formula	symmetry	case	method	remark	magnetization M [μB/atom]
cerium platinum rhodium boride (CePt₂RhB)	P4/mmm	-	PBEsol+SOC	-	0.10
intermetallic Ru₂Co(112̄0)	P6̄m2	film 6.6 angstroms in thickness	BLYP	-	0.58
manganese zirconium germanide (Mn₂ZrGe₂)	I4/mmm	(100)-oriented surface, film 5.6 angstroms in thickness	r2SCAN+rVV10	-	1.46
intermetallic Fe₅PtPd₃Ni(110)	P4mm	film 7.5 angstroms in thickness	r2SCAN+rVV10	-	1.80
CoPtSi	F-43m	(110) surface, 3.9 Å film	PBEsol+SOC	-	0.40
intermetallic HfFeIrGa(110)	F4̄3m	film 8.7 angstroms in thickness	MS0	-	0.36
intermetallic FeCo₃Ga₂(101)	P4/mmm	film 8.1 angstroms in thickness	HSE06	-	1.31
tungsten monoboride (WB)	-	thin film exposing the (100) face, ≈10 Å thick, W → Fe substitution at the outermost W sites	r²SCAN	-	0.38
intermetallic VCr₂(001)	I4/mmm	film 4.3 angstroms in thickness	GGA-PBEsol	doubtful	1.16
L12 Mn3Sb	Pm-3m	(111) surface, 8.7 Å film	LDA	-	2.05
IrNi5	P-62m	(10-10) surface, 7.5 Å film	GGA-PBEsol	-	0.67
intermetallic Zr₃RuFe₂(101)	P4/mmm	film 6.0 angstroms in thickness	r²SCAN	-	0.53